Computed values

When aqueous [In(NH2OH)3(H2O)3]³⁺ (octahedral, singlet, ligand bound by 3 O on N, protonated at amine N ×3; ligand, in any protonation state: hydroxylamine) is calculated with B3LYP-D4/C-PCM with 12 explicit outer waters, the mean bond length from In to the ligand's O on N is 2.197 Å, the mean bond length from In to water is 2.200 Å, the number of hydrogen bonds donated to the outer waters is 10 and the number of hydrogen bonds accepted from the outer waters is 4.